{"formula": "a-InGaZnO4", "case": "Zn atom (bonded to 4 O; 3.44 Å from the defect) at an O vacancy (charge +2; the missing O was bonded to 2 Ga and 1 Zn; nearest metals Ga at 2.1 Å, Zn at 2.2 Å, Ga at 2.6 Å, Zn at 3.0 Å and In at 3.2 Å)", "xc": "LAK on r2SCAN geometries", "remark": "such values missed their lab check; a learned potential made the glass; the sign means little, as η is near 1", "C_Q (e²qQ/h) of ⁶⁷Zn [MHz]": 16.4}
{"formula": "amorphous In-Zn mixed oxide with a molar In-to-Zn ratio of 1:5", "case": "Zn atom (bonded to 4 O; 3.07 Å from the defect) at an O vacancy (charge +2; the missing O was bonded to 4 Zn; nearest metals Zn at 1.9 Å, Zn at 2.3 Å, Zn at 2.3 Å, Zn at 2.6 Å and Zn at 3.1 Å)", "xc": "r2SCAN meta-GGA", "remark": "such values missed their lab check; a learned potential made the glass", "C_Q (e²qQ/h) of ⁶⁷Zn [MHz]": 20.9, "η (EFG)": 0.76}
{"formula": "amorphous In-Ga-Zn oxide (In:Ga:Zn = 1:1:2)", "case": "Zn atom (bonded to 4 O at 1.92 to 2.01 Å), defect-free, quenched sample 5", "xc": "r2SCAN meta-GGA", "remark": "such values missed their lab check; a learned potential made the glass", "C_Q (e²qQ/h) of ⁶⁷Zn [MHz]": 21.1, "η (EFG)": 0.65}
{"formula": "amorphous In-Ga-Zn oxide (In:Ga:Zn = 2:1:1)", "case": "Zn atom (bonded to 4 O; 3.92 Å from the defect) at an O vacancy holding one H (charge -1; as H on metal; the missing O was bonded to 3 In and 1 Zn; nearest metals Zn at 1.8 Å, In at 2.2 Å, In at 2.7 Å, In at 2.8 Å and In at 3.4 Å)", "xc": "r2SCAN meta-GGA", "remark": "such values missed their lab check; a learned potential made the glass; it may ionize in a larger cell; metals trap two of the electrons, and in HSE06 such forms are almost never as stable as charge +1", "C_Q (e²qQ/h) of ⁶⁷Zn [MHz]": 13.4, "η (EFG)": 0.43}